With Boltzmann equation in r²SCAN+U, we obtain for CuCrTeO6 (Pnn2) (temperature: 300) a r2SCAN+U BTE mode-averaged phonon linewidth normalized by frequency at room temperature of 0.95 % and a wave-like tunneling fraction of the lattice thermal conductivity at room temperature from the Boltzmann transport equation with r2SCAN+U of 1.76 %.